Simulation summary

KScSeS (R3m) by DFT (r2SCAN) -> mean K on-site force constant 41 N/m, mean Sc on-site force constant 114 N/m, mean Se on-site force constant 100 N/m, mean S on-site force constant 96 N/m
BiMnVO5 (P-1) by r2SCAN+U -> mean Bi on-site force constant 216 N/m, mean Mn on-site force constant 133 N/m, mean V on-site force constant 760 N/m, mean O on-site force constant 207 N/m
BaCuTe2O7 (Ama2) by DFT (r2SCAN) -> mean Ba on-site force constant 88 N/m, mean Cu on-site force constant 210 N/m, mean Te on-site force constant 553 N/m, mean O on-site force constant 211 N/m
DyNiB4 (I4/mmm) by DFT (r2SCAN) -> mean Dy on-site force constant 141 N/m, mean Ni on-site force constant 232 N/m, mean B on-site force constant 287 N/m
ZnCr2O6 (C2/m) by r2SCAN+U -> mean Zn on-site force constant 89 N/m, mean Cr on-site force constant 710 N/m, mean O on-site force constant 257 N/m
Hg3ZrS2Cl6 (P21/c) by r2SCAN+rVV10 -> mean Hg on-site force constant 119 N/m, mean Zr on-site force constant 218 N/m, mean S on-site force constant 164 N/m, mean Cl on-site force constant 67 N/m
α-cristobalite-type beryllium fluoride by DFT (r2SCAN) -> mean Be on-site force constant 303 N/m, mean F on-site force constant 190 N/m
YCu3Co4O12 (Im-3) by r2SCAN+U -> mean Y on-site force constant 170 N/m, mean Cu on-site force constant 397 N/m, mean Co on-site force constant 447 N/m, mean O on-site force constant 273 N/m
Ba2ZnPN (P21/m) by r2SCAN+rVV10 -> mean Ba on-site force constant 77 N/m, mean Zn on-site force constant 133 N/m, mean P on-site force constant 91 N/m, mean N on-site force constant 114 N/m
Lu2MgS4 (Fd-3m) by DFT (r2SCAN) -> mean Lu on-site force constant 149 N/m, mean Mg on-site force constant 90 N/m, mean S on-site force constant 119 N/m
Gd5O4(SeO3)2Br3 (C2/m) by DFT (r2SCAN) -> mean Gd on-site force constant 200 N/m, mean Se on-site force constant 514 N/m, mean Br on-site force constant 49 N/m, mean O on-site force constant 200 N/m
Sr2NiRhO6 (I4/m) by r2SCAN+U -> mean Sr on-site force constant 97 N/m, mean Ni on-site force constant 183 N/m, mean Rh on-site force constant 610 N/m, mean O on-site force constant 169 N/m